Calculated properties

DFT-r2SCAN run on YPdAu in Cmcm, no. 63, (010) surface plane finished: WF = 4.18 eV
DFT-r2SCAN run on ZrMoAl₆ in P4/mmm, no. 123 finished: net magnetization = 0.00 μ_B/atom
DFT-r2SCAN run on Sr₂BeP₂ in Cmc2₁, no. 36 finished: average volume per atom = 24.8 Å^3/atom
DFT-HSE06 run on Zr₂MoO₄(PO₄)₂ in Pbcn, no. 60 finished: average volume per atom = 15.8 Å^3/atom
DFT-PBEsol run on Sc₅Ge₄ in Pnma, no. 62, (101) surface plane finished: WF = 4.03 eV
DFT-HSE06 run on Ca₈Mn₈TiSi₇O₃₂ in Cm, no. 8 finished: average volume per atom = 12.9 Å^3/atom
DFT-PBEsol run on Sc₂Co₅GaB₂ in P4/mbm, no. 127, (210) surface plane, spin-paired calculation finished: surface energy = 2.74 J/m²
DFT-HSE06 run on BaBi₂O₆ in P3̄1m, no. 162 finished: theoretical Eg^dir = 2.85 eV, theoretical SOC-corrected band gap = 2.84 eV; vs experiment: optical gap 2.6 eV (diffuse reflectance)
HSEsol run on Zn₈AlSi₇Sb₁₆ in I4̄, no. 82 finished: net magnetization = 0.00 μ_B/atom
DFT-r2SCAN run on Sc₂Zn₂In in P4/mbm, no. 127, (310) surface plane finished: WF = 4.04 eV
r²SCAN+rVV10 run on Al₂Si₄O₁₀(O₂) in P1̄, no. 2 finished: density ρ = 2.77 g/cm3, formation energy with respect to competing phases = 82 meV per atom, E_coh = 6.29 eV per atom
DFT-r2SCAN run on Nd₃FeO₆ in Cmc2₁, no. 36, (110) surface plane (remark: 4f levels left out) finished: ionization energy = 4.34 eV
DFT-r2SCAN run on NbAs in I41md, (001) surface finished: surface energy = 2.12 J/m²
a calculation of effective masses (r²SCAN on HSE06's structure, without spin-orbit coupling) run on CaIn2O4 in Pnma finished: m*e along the lightest axis = 0.27 m0, maximum directional electron effective mass = 0.31 m0, electron effective mass for density of states calculations = 0.28 m0, CB to CB+1 separation ΔE at the CBM k-point = 1.98 eV, minimum energy separation to the next conduction band for states near the CBM = 1.61 eV, splitting between the spin-up and spin-down conduction band minima = 0.00 eV
DFT-r2SCAN run on LuScO₂ in R3̄m, no. 166 finished: shear modulus of elasticity = 60 GPa, Young's modulus (Y) = 157 GPa
DFT-r2SCAN run on TaNb5C4 in C2/m, dilute P solute finished: solution energy of P on the C site = 0.23 eV, enthalpy of solution of P substituting for C at the solubility limit = 2.44 eV, P_C defect relaxation volume ΔV_rel = 9.4 Å3